DFT results

perovskite SrTiO3 with 4 Ca for Sr in 8 formula units, one quasi-random cell, (001) film at +1% biaxial strain, space group Pm, pseudocubic axes a ≤ b | PBEsol on r2SCAN+rVV10 geometries (remark: not checked against measurements; for one orientation of the dopants) | average Born effective charge of Sr along the a axis 2.66 e | mean strontium dynamical effective charge along the b axis 2.57 e | avg. Sr Born effective charge (BEC, cc component) 2.47 e | average Born effective charge of Ca along the a axis 2.47 e | mean calcium dynamical effective charge along the b axis 2.56 e | avg. Ca Born effective charge (BEC, cc component) 2.57 e